{"compound": "Ag2GeIn2S6", "space_group": "Cc", "method": "r2SCAN", "electronic contribution to the dielectric constant": 6.00, "ionic dielectric constant": 4.16, "index of refraction (n)": 2.45, "birefringence": 0.078, "below-gap reflectance": 0.177, "electronic polarizability αe [Å³ per formula unit]": 38.8}
{"compound": "Y3FeAlS7 (yttrium iron aluminum sulfide)", "space_group": "P6_3", "method": "r2SCAN and HSE06", "remark": "signs depend on the cell's orientation", "piezoelectric tensor component e14 [C m⁻²]": 0.01, "piezoelectric tensor component e15 [C m⁻²]": 0.10, "piezoelectric tensor component e31 [C m⁻²]": -0.08, "piezoelectric tensor component e33 [C m⁻²]": -0.97}
{"compound": "Ca3Zn2P4", "space_group": "C2/m", "system": "at 600 K", "method": "r2SCAN", "a-axis lattice thermal conductivity of a single 100 nm grain [W/m-K]": 1.4, "b-axis κph within one 100 nm crystallite [W/m-K]": 2.1, "lattice thermal conductivity along the c axis within a single 100 nm grain [W/m-K]": 1.4}
{"compound": "Ba3VS5 (barium vanadium sulfide)", "space_group": "Pnma", "method": "r2SCAN+rVV10", "square root of the per-axis mean-square displacement (MSD) of Ba at 0 K [angstrom]": 0.041, "square root of the per-axis mean-square displacement (MSD) of V at 0 K [angstrom]": 0.043, "square root of the per-axis mean-square displacement (MSD) of S at 0 K [angstrom]": 0.059}
{"compound": "Ag2GeMgS4", "space_group": "I-4", "method": "r2SCAN", "largest electro-optic tensor element rij [pm/V]": 2.92, "largest product of the cubed refractive index and the Pockels coefficient [pm/V]": 39.9, "maximum n³r/ε with ε along the applied field [pm/V]": 4.89}
{"compound": "Li7TaO6", "space_group": "R3", "method": "r2SCAN", "maximum longitudinal piezoelectric stress coefficient [C m⁻²]": 0.64, "piezoelectric coefficient d33 maximized over crystal orientation [pC/N]": 6.4, "largest shear piezoelectric modulus d [pC/N]": 12.3, "hydrostatic piezoelectric strain coefficient (magnitude) [pC/N]": 1.0, "largest longitudinal open-circuit electric field per unit uniaxial stress [mV m/N]": 58.8, "max. coupling kt² [%]": 2.4}
{"compound": "Mn-Pt compound MnPt7", "space_group": "Fm-3m", "method": "r2SCAN", "mean phonon frequency ⟨ω⟩ for Mn atoms [1/cm]": 181, "mean phonon frequency ⟨ω⟩ for Pt atoms [1/cm]": 118}
{"compound": "Y3NbO7 (yttrium niobium oxide)", "space_group": "C222_1", "system": "n-type conduction", "method": "r2SCAN + SOC", "thermopower at 600 K for a doping level of 1e+18 cm⁻³ [μV/K]": -698, "thermopower at 600 K for a doping level of 1e+19 cm⁻³ [μV/K]": -500, "thermopower at 600 K for a doping level of 1e+20 cm⁻³ [μV/K]": -306, "thermopower at 600 K for a doping level of 1e+21 cm⁻³ [μV/K]": -132}